First-principles data

r2SCAN+U gives PbNi₇Ge₁₂O₃₂ (Cm, monoclinic) a calculated SOC-corrected band gap of 2.00 eV.
HSE06 gives Ca₁₂(SeO)(O₂)₅F₁₂ (P1, triclinic) a calculated SOC-corrected band gap of 4.43 eV.
HSE06 gives Cu₉SbAs₂S₁₂ (I4̄2m, tetragonal) a calculated SOC-corrected band gap of 0.60 eV.
HSE06 gives Sr₁₆ZrSn₁₅O₄₈ (I4/m, tetragonal) a calculated SOC-corrected band gap of 3.80 eV, a density of 6.34 g/cm^3 and a decomposition energy ΔE_d (compound minus competing phases) of 7 meV atom⁻¹.
HSE06 gives Ag₄Ta₇(AsF₆)F₄₂ (P1, triclinic) a calculated SOC-corrected band gap of 3.08 eV.
r2SCANh predicts that NaAg₂₃(PO₄)₈ (I4̄, tetragonal) has a calculated SOC-corrected band gap of 1.52 eV, a density of 6.24 g/cm^3 and a decomposition energy ΔE_d (compound minus competing phases) of 6 meV atom⁻¹.
HSEsol predicts that Cs4PrSc3P8S28 (C2) (remark: 4f levels left out) has a calculated SOC-corrected band gap of 3.14 eV.
HSE06 predicts that InAl7N8 (Cm) has a calculated SOC-corrected band gap of 4.52 eV.
r2SCANh predicts that Pb₁₅Tm₈GeSb₈O₄₈ (P1, triclinic) (remark: 4f levels left out) has a calculated SOC-corrected band gap of 3.51 eV.
HSE06 gives Cu12Sb3AsS16 (Amm2) a calculated SOC-corrected band gap of 0.90 eV, a density of 4.59 g/cm^3 and a decomposition energy ΔE_d (compound minus competing phases) of 3 meV atom⁻¹.
r2SCANh predicts that Mg₁₅CdZn₁₆S₃₂ (I4̄m2, tetragonal) has a calculated SOC-corrected band gap of 3.75 eV, a density of 3.13 g/cm^3 and a decomposition energy ΔE_d (compound minus competing phases) of 30 meV atom⁻¹.
HSEsol predicts that Mg₈Cd₈Te₃Se₁₂S (C2, monoclinic) has a calculated SOC-corrected band gap of 2.13 eV, a density of 4.60 g/cm^3 and a decomposition energy ΔE_d (compound minus competing phases) of 52 meV atom⁻¹.
HSE06 gives Mg₇CdZn₅₆O₆₄ (Cm, monoclinic) a calculated SOC-corrected band gap of 2.73 eV.
r2SCANh gives Cu16HgZn7Ge8S32 (P-42m) a calculated SOC-corrected band gap of 1.45 eV, a density of 4.56 g/cm^3 and a decomposition energy ΔE_d (compound minus competing phases) of 4 meV atom⁻¹.
r2SCANh gives Bi₁₅AlZr₈O₄₀ (P1, triclinic) a calculated SOC-corrected band gap of 2.84 eV and a density of 8.87 g/cm^3.
HSE06 gives BaSr₁₅Sc₃₂O₆₄ (Fmm2, orthorhombic) a calculated SOC-corrected band gap of 4.45 eV.